CaCdOTe in Cmcm was studied in rev-vdW-DF2, where its ΔHf equals -1.22 eV/atom.